Simulation summary

- K2NbBr2I4 [C2/m]: DFT (PBEsol) formation energy from the elements -1.19 eV atom⁻¹